Computed values

- Na3AgC2O6 [P-6m2]: MACE-MPA-0+D3(BJ) (machine-learned potential) (remark: doubtful: the cell and its end members may not have kept one structure) enthalpy of mixing ΔH_mix from the P63/mmc end members Na2CO3 and Ag2CO3 -9.265 meV atom⁻¹